DFT results

We ran r²SCAN on Ru₂Ir₂B (P6₃/mmc, No. 194) and found that its theoretical density is 15.98 g cm⁻³, its decomposition energy ΔE_d (compound minus competing phases) is 53 meV per atom, its atomization energy per atom is 6.72 eV/atom and its total density of states (TDOS) at E_F is 0.77 per eV per atom.

We ran r²SCAN on Si: silicon with 1 Cu and 2 H added, and 1 Si removed, in charge state −1, structure 2b6152 and found that its energy relative to the initial configuration is -2.12 eV.

We ran PBE on YTiSi (P4/nmm, No. 129) and found that its average volume per atom is 20.6 Å3/atom.

When Cs₃I₂Cl (P-3m1, No. 164) is calculated with r²SCAN+rVV10, the total magnetic moment per atom is 0.00 Bohr magnetons per atom.

We ran r²SCAN on ScTi10As12 (P31m) and found that its calculated band gap is 0.00 eV.

We ran r²SCAN on PbLu3V4O16 (I-42m) and found that its average volume per atom is 13.1 Å3/atom.

When BaCaRh₄ (F-43m, No. 216) is calculated with PBE, the average volume per atom is 19.4 Å3/atom.

When LiAlS₂ (P3m1, No. 156) is calculated with r²SCAN, the total magnetic moment per atom is 0.00 Bohr magnetons per atom.

We ran r²SCAN on Sr4P6N12S (I-43m) and found that its average volume per atom is 15.0 Å3/atom.

We ran r²SCAN+rVV10 on Mg₄ZnCl₁₀ (R-3m, No. 166) and found that its total magnetic moment per atom is 0.00 Bohr magnetons per atom.

When the (101) surface of Li₂Ca₂Ta₃O₁₀ (I4/mmm, No. 139) is calculated with r²SCAN, the surface energy per unit area is 1.10 J m⁻².

We ran r²SCAN+rVV10 on the (001) surface of UMoO₆ (P2₁/m, No. 11) and found that its E_vac − E_VBM is 9.15 eV.

When TlAl₃P₂S₂ (I-4m2, No. 119) is calculated with rev-vdW-DF2, the total magnetic moment per atom is 0.00 Bohr magnetons per atom.

We ran r²SCAN+rVV10 on TbScBr2Cl4 (P42nm) and found that its average volume per atom is 28.1 Å3/atom.

We ran VASP (PBEsol) on B-doped SiGe (10% Ge, [B] = 10^19.55 cm⁻³) grown at 650 °C (remark: in holes, at the solubility limit) and found that its log10 of the doping limit in cm⁻³ is 18.91.

We ran VASP (PBEsol with hybrid band edges) on CuI doped to 10^19.5 cm⁻³ with lithium and grown at 350 °C with the anion chemical potential a fraction 0.6 of the way from the anion-poor to the anion-rich limit and found that its log₁₀ of the hole density in cm⁻³ is 18.92 and its E_A − E_V is 0.150 eV.

We ran r²SCAN on Ti2Fe3OsSi2 (R3m) and found that its calculated band gap is 0.77 eV.

We ran HSE06 defect energies with mass action on WS₂ doped to 10^20 cm⁻³ with tantalum and grown at 900 °C with the anion chemical potential a fraction 0.6 of the way from the anion-poor to the anion-rich limit (remark: an upper limit) and found that its log₁₀ of the concentration of compensating charges in cm⁻³ is 12.

We ran r²SCAN+rVV10 on Ba2CuO2At (Pmmn) and found that its total magnetic moment per atom is 0.00 Bohr magnetons per atom.

We ran r²SCAN+rVV10 on the (310) surface of ScAg₄ (I4/m, No. 87) and found that its surface energy per unit area is 1.59 J m⁻².

We ran a learned potential, on a structure that the potential relaxed and DFT didn't on Y₂NiCl (Pnma, No. 62) and found that its mean atomic volume of the structure optimised with a machine-learned potential and not with DFT is 23.74 Å3/atom, its formation energy from a machine-learning potential on its own relaxed structure without DFT relaxation is -1.044 eV/atom and its energy relative to competing phases from a machine-learning potential, on a geometry optimized with the potential but not with DFT is 84 meV per atom.

When the (0001) surface of BaGaSn (P6₃/mmc, No. 194) is calculated with r²SCAN+rVV10, the surface energy per unit area is 0.89 J m⁻².

We ran r²SCAN on the (001) surface of PrRuGe (P4/nmm, No. 129) and found that its surface energy per unit area is 0.52 J m⁻².

When ThFe2Ge2 (I4/mmm) is calculated with r²SCAN, the highest magnetic moment on any atom is 2.61 Bohr magnetons, the saturation magnetisation μ_0M_s is 0.00 T, the modulus of the electron spin polarization P(E_F) is 0.0 % and the energy of the lowest non-ferromagnetic order relative to the ferromagnetic state is -11 meV per magnetic atom.